Calculated properties

InGaZnO4 (amorphous), O atom (bonded to 3 In and 1 Ga; 2.95 Å from the defect) at an O vacancy (charge +2; the missing O was bonded to 2 In, 1 Ga and 1 Zn; nearest metals Ga at 2.2 Å, Zn at 2.4 Å, In at 2.4 Å, In at 3.0 Å and Zn at 3.4 Å) by LAK on r2SCAN geometries (remark: such values missed their lab check; a learned potential made the glass) → quadrupole coupling C_Q of ¹⁷O 2.56 MHz